Computed values

Within r²SCAN, ZrMnGe (P-62m, #189) is found to have a largest atomic moment of 3.50 μB, a magnetisation of 0.65 T, a size of the spin polarisation at Fermi level of 1 % and a lead of parallel spins over the best other order of 96 meV per magnetic atom.

A neutral Ba vacancy in Ba2SnTe3 (C2/c) was studied in r2SCAN+rVV10, where its change of the net moment by a vacancy equals 0.00 μB.

CsTl3Bi2 (C2/m, #12) was studied in r2SCAN+rVV10, where its bulk modulus equals 25 GPa.

LaGaTeO6 (P312, #149) was studied in r²SCAN, where its density equals 5.96 g/cm³ and its cohesive energy equals 5.14 eV/atom.

Within r2SCAN+rVV10, Cs3AgSe2 (R-3c) is found to have a bulk modulus of 16 GPa.

Within r²SCAN, interstitial Be in Hf2AuN (P63/mmc) is found to have a binding energy of one added Be atom of 0.92 eV, a volume that one added Be atom takes up of 4.8 Å³ and a change of the cell's net moment with one Be atom added of 0.00 μB.

Experimentally, Ca4Ti3O10 (Pbca) has a formation enthalpy of -5671.7 kJ/mol (298 K). Ruddlesden-Popper Ca4Ti3O10 was studied in HSE06, where its formation energy equals -3.24 eV per atom.

RuTaO4 (I4_1md, #109) was studied in r²SCAN, where its bulk modulus equals 253 GPa.

the (010) CaTi2SnO6 surface (Amm2, #38) was studied in r²SCAN, where its adsorption energy of whole H2 in r2SCAN equals -0.12 eV.

Within HSE06, AgVP2Te6 (P1, #1) is found to have a calculated band gap of 0.93 eV.

Within the study of adsorption in HSE06 (starting from r2SCAN's structures), a (100)-oriented surface of bunsenite (nickelous oxide) is found to have an adsorption energy of H2O by HSE06 of -0.42 eV, an adsorption energy of NH3 by HSE06 of -0.56 eV and an adsorption energy of H2O less that of NH3 by HSE06 of 0.13 eV.

Within r2SCAN+rVV10, the (01-12) SrMg6Al2 surface (R-3m, #166) is found to have a surface energy of 0.65 J/m².